SrAc2H4S2 in #139 / HSE / calculated smallest direct band-gap energy Eg,dir 2.86 eV
Be3SiAs2Se2 in #26 / HSE / calculated smallest direct band-gap energy Eg,dir 2.04 eV / calculated band-gap energy (incl. SOC) 1.98 eV
GeTe3O8 in #206 / HSE / calculated smallest direct band-gap energy Eg,dir 4.76 eV
Ba2VN3 in Cmce / HSE / calculated smallest direct band-gap energy Eg,dir 2.40 eV